{"compound": "RuAl", "space_group": "Pm-3m", "system": "O trapped at a vacancy of Al, O next to 2 Al and 2 Ru, one Ru atom moved from its own site to a site of Al", "method": "r²SCAN", "nearest O–Al separation [Å]": 1.82, "nearest O–Ru separation [Å]": 2.29, "off-center displacement of O from the vacancy at the nearest ideal Ru site [Å]": 1.24}
{"compound": "gas-phase dissociative electron attachment e⁻ + n-C3F7OCH3 → CH3OCF2CFCF3⁻ + F", "system": "parent molecule: heptafluoropropyl methyl ether", "method": "B2GP-PLYP-D3(BJ)//ωB97X-D3(BJ)", "remark": "not checked against measurements", "thermodynamic threshold energy at 0 K [eV]": 2.71}
{"compound": "HexSH adsorbed on bare monoclinic WO3(001)", "system": "adsorbed without dissociation, 0.92/nm²", "method": "rev-vdW-DF2//r2SCAN+rVV10", "remark": "not checked against measurements", "binding energy to the surface (negative if bound) [eV]": -1.19}
{"compound": "Ru adatom on the Al-terminated (001) surface of Os₂Al₃-type Ru₂Al₃", "system": "without reconstruction, thermodynamically most stable termination", "method": "PBEsol + transition-state theory with r2SCAN vibrations", "remark": "the same calculation in r2SCAN missed its lab check on pure metals' adatoms; uses lower magnetic states in which it wasn't relaxed", "log10 of the single-defect diffusivity in cm² s⁻¹ at 300 °C": -15.9, "common logarithm of the surface mass-transport product δD (cm³/s) in stoichiometric material at 100 °C": -61.2, "common logarithm of the surface mass-transport product δD (cm³/s) in stoichiometric material at 300 °C": -43.2, "common logarithm of the surface mass-transport product δD (cm³/s) in stoichiometric material at 400 °C": -38.2}
{"compound": "an adlayer of C6H6 on Mo(111)", "system": "1.55 nm² cell", "method": "rev-vdW-DF2", "remark": "not checked against measurements; a forced packing, past saturation", "ΔE_ads per adsorbate (mean, 3.2 nm^-2, negative = exothermic) [eV]": -1.07}
{"compound": "Si(111) surface with each topmost Si atom bonded to one H atom", "system": "etch step (*Si)GeCl3 → *SiCl + GeCl2(g) (GeCl2 leaving), A_cell = 1.15 nm²", "method": "rev-vdW-DF2//r2SCAN+rVV10", "remark": "r2SCAN+rVV10 missed its lab check on desorption", "energy of reaction to form the isolated products [eV]": 0.55, "desorption energy of the gas-phase product [eV]": 0.34}
{"compound": "AlTi₂C", "space_group": "No. 194", "system": "boron trapped by the titanium vacancy, B coordinated by 3 C, vacancy formation energy included, referenced to α-rhombohedral B and elemental Ti", "method": "r²SCAN", "remark": "not checked against measurements", "solution energy without ZPE correction [eV]": 4.02}
{"compound": "am-InGaZnO₄", "system": "Zn atom (neighbours O at 1.97, 2.09, 2.13 and 2.16 Å; H at 1.65 Å; nearest metal Zn at 3.03 Å; 1.65 Å from the defect) at an O vacancy holding one H (charge +1; as H on metal; the missing O was bonded to 2 Ga and 1 Zn; nearest metals Zn at 2.2 Å, Ga at 2.2 Å, Ga at 2.4 Å, Zn at 2.8 Å and Ga at 3.2 Å)", "method": "LAK ΔSCF on r2SCAN geometries", "remark": "not checked against measurements; a learned potential made the glass; without the cell's charged background, about 0.2 eV higher per unit of positive charge", "Zn 2p chemical shift in binding energy, referenced to the average of all Zn sites in the defect-free film [eV]": -0.09}
{"compound": "the gas-phase insertion SiH(CH3)3 + SiHCl → CH3Si(CH3)2SiH2Cl", "method": "PW6B95-D3(BJ)//ωB97X-D3(BJ)", "remark": "the same calculation in ωB97M-V missed its lab check on activation energies", "ΔH‡(298 K) relative to separated reactants on the singlet surface [kJ/mol]": -25.4}
{"compound": "overlayer of SiCl on Si-terminated HfSi(210) (b < c < a setting)", "system": "slab cell with a surface area of 1.07 nm²", "method": "r2SCAN+rVV10//rev-vdW-DF2", "remark": "not checked against measurements; lies above a mixture of thinner and denser layers in rev-vdW-DF2", "coverage-dependent average formation energy per adsorbate, θ = 5.6 nm⁻², relative to SiH₄, HCl and H₂ in the gas phase [eV]": -1.27}
{"compound": "one B atom on free-standing monolayer h-BN with a divacancy", "system": "transition-state structure for through-plane transport", "method": "r2SCAN+rVV10", "remark": "changing places with one of the sheet's atoms may be far easier", "total magnetic moment μ_tot (spin contribution) [μB]": 1}
{"compound": "o-zirconium ruthenium phosphide", "system": "at the r2SCAN equilibrium geometry, lattice constants ordered b < a < c", "method": "HSE06", "G/A (ballistic) across (111) [×10¹⁵ S/m²]": 0.404}
{"compound": "C_S/V_S complex (vacancy on the opposite side of the layer) in free-standing monolayer 2H-MoS₂", "method": "r2SCAN+rVV10", "remark": "a lower bound, as the guest's own compounds aren't counted; not checked against measurements", "charge-neutral formation energy, Mo-rich limit, C from graphite [eV]": 2.78, "charge-neutral formation energy, S-rich limit, C from graphite [eV]": 5.56}
{"compound": "amorphous In-Ga-Zn oxide (In:Ga:Zn = 4:1:1)", "system": "interstitial H (charge +1)", "method": "r²SCAN", "remark": "not checked against measurements; a learned potential made the glass; without the cell's charged background, about 0.2 eV higher per unit of positive charge; with the core hole its sign may differ; some sites aren't minima in HSE06; some sites include a lasting rearrangement of the glass", "initial-state O 1s binding energy shift (averaged over non-hydroxyl O within 4 Å of the defect, relative to the same atoms in the defect-free structure, mean of 16 sites) [eV]": 0.09, "initial-state O 1s binding energy shift (averaged over non-hydroxyl O within 4 Å of the defect, relative to the same atoms in the defect-free structure, minimum of 16 sites) [eV]": -0.11, "initial-state O 1s BE shift (avg. over non-OH O within 4 Å of the defect vs. same atoms without it, max. of 16 sites) [eV]": 0.27}
{"compound": "grain boundary diffusion of Al along the Σ5 (310)[001] symmetric tilt grain boundary in fcc Cu", "method": "RPBE", "remark": "the same calculation in r2SCAN missed its lab check", "total activation energy for diffusion along [001] [eV]": 0.70}
{"compound": "clean W(110) surface", "system": "reaction PhNMe2 → C8H10N* + H* (by C-H scission; PhNMe2 = N,N-dimethylaniline), in-plane cell area 1.13 nm²", "method": "r2SCAN+rVV10", "remark": "this method missed its lab check on barriers", "activation barrier from the adsorbed state [eV]": 0.83, "TS energy relative to separated reactants [eV]": -2.96}
{"compound": "gas-phase dissociative electron attachment e⁻ + RhMe3 → RhMe2 + CH3⁻", "method": "PBE0-D3(BJ)//ωB97X-D3(BJ)", "remark": "not checked against measurements", "thermodynamic threshold energy at 0 K [eV]": 2.45}
{"compound": "wz-Al₀.₆₇Sc₀.₃₃N:Mg,Hf with 8.33% Mg and 8.33% Hf as percentages of all cation sites", "system": "fully relaxed Al₂₄Sc₁₆Hf₄Mg₄N₄₈ supercell, one special quasi-random structure", "method": "r2SCAN+rVV10", "mean basal-plane Born effective charge of Al (⊥ c) [e]": 2.68, "mean Z*33 of Al (3 ∥ c) [e]": 2.79, "mean basal-plane Born effective charge of Sc (⊥ c) [e]": 3.00, "mean Z*33 of Sc (3 ∥ c) [e]": 3.31, "mean basal-plane Born effective charge of Hf (⊥ c) [e]": 3.61, "mean Z*33 of Hf (3 ∥ c) [e]": 4.34}
{"compound": "reaction step ScCl₃* + Al(CH₃CH(CH₂)CH₃)3* → ScCl₂* + Al(CH₃CH(CH₂)CH₃)3Cl* on Al₃Sc(111) with both Al and Sc in the terminating layer", "method": "harmonic transition-state theory on rev-vdW-DF2", "remark": "this method missed its lab check on barriers; only an estimate, as no saddle converged", "log₁₀(k1/s⁻¹), forward step, per site with θ = 1 for each adsorbed reactant, T = 200 °C": -0.1, "log₁₀(k1/s⁻¹), forward step, per site with θ = 1 for each adsorbed reactant, T = 300 °C": 2.0, "log₁₀(k1/s⁻¹), forward step, per site with θ = 1 for each adsorbed reactant, T = 400 °C": 3.5, "log₁₀(k_−1/s⁻¹), reverse step, per site with θ = 1 for each reacting adsorbate, T = 300 °C": 11.6}
{"compound": "zinc-blende BP", "space_group": "F-43m", "system": "Mg on B's site, charge -1, no free-carrier scattering", "method": "PBEsol (partly with r2SCAN force constants) + T-matrix and Boltzmann transport", "remark": "the same calculation in r2SCAN missed its lab check on dopants that give free carriers", "κL at 300 K with 1 × 10¹⁷ defects/cm³ [W m-1 K-1]": 490, "lattice thermal conductivity κL (300 K, 1e18 defects/cm³) [W m-1 K-1]": 459, "kL (300 K, defect conc. 1e19 cm⁻³) [W m-1 K-1]": 341, "κ_latt(300 K) at a defect concentration of 1×10²⁰ cm⁻³ [W m-1 K-1]": 162, "300 K lattice thermal conductivity at a defect density of 1E21 cm-3 [W m-1 K-1]": 57.8}
{"compound": "ZrO₂ in non-crystalline form", "system": "one Kr atom, lowest-energy interstitial site of one cell, centre 2.2 Å from the nearest pristine host atom, shortest contact with the host Kr···O 2.64 Å", "method": "r2SCAN on r2SCAN+rVV10 geometries", "remark": "not checked against measurements; a learned potential made the glass", "solution energy E_sol (gas-phase reference, negative = bound) [eV]": 2.18}
{"compound": "amorphous HfO2 with 6.7 OH per nm²", "system": "N atom (bonded to 3 C, and to Hf of the surface) of intact adsorbed NMe3, coverage 0.84 per nm²", "method": "HSE06 ΔSCF on r2SCAN+rVV10 geometries", "remark": "its lab check passed, but had no case like this; one small patch, and a learned potential made the glass", "N 1s binding energy (referenced to the vacuum level of the adsorbate-free surface, calibrated to one measured line) [eV]": 404.72}
{"compound": "gaseous Mo(PhEt)(CO)3⁻", "system": "doublet, anion of: tricarbonyl(ethylbenzene)molybdenum", "method": "ωB97X-D3(BJ)", "lowest Hirshfeld spin population among the carbonyl ligands": 0.01, "max Hirshfeld ρ_spin on one CO ligand": 0.03}
{"compound": "TiSi2", "space_group": "Fddd", "system": "S trapped at a vacancy of Si, S next to 5 Ti and 7 Si, including the vacancy's formation, S taken from H2S with release of H2, removed Si referred to the pure element", "method": "r²SCAN", "remark": "not checked against measurements", "solution energy without ZPE correction [eV]": -0.02, "ZPE-corrected solution energy [eV]": -0.11}